Calculated properties

[rev-vdW-DF2 on r²SCAN+rVV10 geometries] HfAl₂O₅ in the amorphous state, reaction Al-O + H2O → Al-OH + H-O of one molecule with one Al-O bond, single representative site, r(Al–O) = 1.96 Å, 6 O on the attacked Al, 4 Al on the leaving O, angles to the bond 92°/102°/166° (remark: the same calculation in r2SCAN+rVV10 missed its lab check on reaction energies; a learned potential made the glass; other bonds change too; the search is unsure in glasses with a metal; the molecule falls apart with no barrier): reaction energy (from the free gas and the empty glass, negative if favourable) = 0.71 eV
[hybrid DFT (HSE06)] silicon, vacancy–F complex (Va_Si–Fᵢ), q = 0, S = 1/2, approximate Cs symmetry: net spin on all the F atoms = 0.04 electrons, net spin on all the Si atoms = 0.96 electrons